Computed values

formula & space group & case & theory & remark & result \\
\hline
Si0.5Ge0.5(100)-(2×1), with one Cl on each dimer atom & - & surface Ge atom (bonded to 3 Si, and to C of the adsorbate; 2.0 Å below the adsorbate-free surface's top heavy atom) beside reacted AlMe2(OiPr) (split into C4H10AlClO (with Cl from the slab, with no bond to the surface) and CH3 (on Ge)), coverage 0.82 per nm² & r2SCAN on r2SCAN+rVV10 geometries & one random arrangement of the alloy; other products may be lower & Bader atomic charge q(Ge) in the electronic ground state 0.18 e; net Bader charge of the core-ionized germanium atom, core-hole charge included -0.48 e \\
A-lanthanum sesquioxide & - & complex formed by a substitutional Ge impurity at the La site and a substitutional Zr impurity at the La site, charge -2, atom: Ge with 3 O at 1.99 to 2.58 Å and 1 La at 3.19 Å, part of the defect & DFT (r2SCAN) & - & ground-state q$_{Bader}$(Ge) 0.25 e \\
Nb$_{4}$N$_{3}$ & I4/mmm, no. 139 & vacancy-mediated migration of Ge, on the Nb sublattice, in a pair with one Nb vacancy & DFT (r2SCAN) & - & q$_{Bader}$(Ge) at the transition state -0.58 e; m_Ge at the TS 0 μ_B; relaxation volume at the saddle point 5.3 Å³; minimum Ge-Nb distance at the transition state 2.48 Å; minimum Ge-N distance at the transition state 2.67 Å \\